silicon–carbon bond cleavage by the F⁻ ion in water for SiC or SiCO modeled as the cluster Si(OH)3-CH2SiH3, with 6 extra explicit water molecules and 1 M etchant, via an associative route by ωB97M-V/SMD//B3LYP-D4 (remark: this method missed its lab check; the change with temperature is unreliable) → Gibbs energy barrier at 80 °C (largest rise from the reactants or any minimum reached first) 139.9 kJ/mol, log10 of the Eyring rate per bond in s⁻¹ (80 °C, 1 mol/L of etchant) -7.8